DFT results

B3LYP-D4/C-PCM with no outer waters predicts that the aqueous species Hg(C3H4N2)2(H2O)2²⁺ (roughly seesaw, singlet, ligand bound by 2 ring N, protonated at ring N ×2; ligand, in any protonation state: imidazole) has a highest harmonic wavenumber of 3848 cm-1.
B3LYP-D4/C-PCM with no outer waters gives aqueous [Ru(C2H4NO2)2(H2O)2] (octahedral, singlet, ligand bound by 2 amine N and 2 carboxyl O; ligand, in any protonation state: glycinate) a highest harmonic wavenumber of 3819 cm-1.